## HfZrTaSe₆, 2D slab
PBEsol results
electronic DOS in a window of about ±0.4 eV centered on the Fermi energy: 0.327 states/eV per atom

## FeCoB₂ in Pmn2₁, (100)-oriented surface, d_slab = 9.0 Å
r2SCAN results
remark: doubtful
total magnetic moment per atom: 0.34 Bohr magnetons per atom